Within harmonic transition-state theory on RPBE//rev-vdW-DF2, the reaction Mo(PhEt)2* → Mo(cyclo[C(CHCH3)CHCHCHCHCH])(PhEt)* + H* on Mo(321) precovered with 0.6 PhEt per nm² (1.67 nm² cell, PhEt: ethylbenzene) (remark: any barrier to entering the layer is left out; may be too fast, as any rise to the separated fragments isn't counted) is found to have a log10 of the reaction probability per collision from the gas (300 °C, if the layer doesn't block it) of 0.0.
the reaction Al(CH3)2Cl* → Al(CH3)2* + Cl* on Al-terminated Al3Ta(110) precovered with 8.6 Cl per nm² (1.4 nm² cell) was studied in harmonic transition-state theory on optB88-vdW//rev-vdW-DF2 (remark: the same calculation in rev-vdW-DF2 missed its lab check on clean surfaces' barriers; the layer has a lower arrangement that the search missed; the surface itself rearranges; the layer rearranges into a higher form than its reference, and a lower one may exist; may include a further rebuilding of the surface; may be too fast, as any rise to the separated fragments isn't counted), where its log10 of the reaction probability per collision from the gas (300 °C, if the layer doesn't block it) equals -19.6.